Calculated properties

[MACE-MPA-0 (machine-learned potential)] NbInO2 [R-3m], on the lattice of VInO2: lowest optical-branch frequency at the BZ center (negative for an imaginary mode) = 48.88 cm⁻¹
[DFT (r2SCAN)] Ga2BP3 [P3m1], -2.25% biaxial strain in the (0001) plane: lowest optical-branch frequency at the BZ center (negative for an imaginary mode) = 85.87 cm⁻¹, κl,avg (300 K) = 43.10 W/m·K, lattice contribution to the thermal conductivity normal to the c axis at 300 K = 43.88 W/m·K, lattice thermal conductivity in the c direction at 300 K = 41.55 W/m·K, mean κ_lat of the monoisotopic crystal at T = 300 K = 46.01 W/m·K
[r²SCAN+D3(BJ)-ATM] Sr3Bi2O8 [No. 166]: lowest optical-branch frequency at the BZ center (negative for an imaginary mode) = -126.9 cm⁻¹, mean electronic dielectric constant ε∞ = 3.976, zero-frequency electronic refractive index (directional average) = 1.994
[DFT (PBEsol)] BaAuAl6 [No. 123]: lowest optical-branch frequency at the BZ center (negative for an imaginary mode) = 70.00 cm⁻¹, phonon-limited in-plane resistivity ρab at 300 K = 13.15 uOhm cm, e-ph resistivity at 300 K (I ∥ c) = 27.75 uOhm cm, λe-ph = 0.272, electronic mean free path at T = 300 K = 14.29 nm
[hybrid DFT (HSE06)] Zr2TiCu [No. 123], +3% biaxial (100) strain at constant perpendicular cell length: lowest optical-branch frequency at the BZ center (negative for an imaginary mode) = 109.2 cm⁻¹
[DFT (PBEsol)] SrPtWO6 [No. 149], with the lattice vectors of BaPtWO6: lowest optical-branch frequency at the BZ center (negative for an imaginary mode) = 83.19 cm⁻¹, mean electronic dielectric constant ε∞ = 5.053, zero-frequency electronic refractive index (directional average) = 2.248, ne − no = -0.627
[DFT (LDA)] SnHfO3 [No. 160]: lowest optical-branch frequency at the BZ center (negative for an imaginary mode) = 125.1 cm⁻¹, mean electronic dielectric constant ε∞ = 5.849, zero-frequency electronic refractive index (directional average) = 2.418, ne − no = -0.083
[DFT (PBEsol)] tetragonal strontium carbide, -0.5% isotropic strain within the (100) plane: lowest optical-branch frequency at the BZ center (negative for an imaginary mode) = 194.6 cm⁻¹
[DFT (PBEsol)] anatase (titanium dioxide) (remark: doubtful: the differences between the cells may be largely numerical noise or rounding): lowest optical-branch frequency at the BZ center (negative for an imaginary mode) = 134.3 cm⁻¹
[DFT (r2SCAN)] TiPdGe [No. 189], [11-20] axis strained uniaxially by -1%: lowest optical-branch frequency at the BZ center (negative for an imaginary mode) = 79.99 cm⁻¹
[DFT (r2SCAN)] CuCd2GaO4 [No. 121]: lowest optical-branch frequency at the BZ center (negative for an imaginary mode) = -88.79 cm⁻¹
[DFT (PBEsol)] Al2BAs3 [No. 156]: lowest optical-branch frequency at the BZ center (negative for an imaginary mode) = 61.75 cm⁻¹, κl,avg (300 K) = 29.53 W/m·K, lattice contribution to the thermal conductivity normal to the c axis at 300 K = 31.70 W/m·K, lattice thermal conductivity in the c direction at 300 K = 25.20 W/m·K, mean κ_lat of the monoisotopic crystal at T = 300 K = 29.70 W/m·K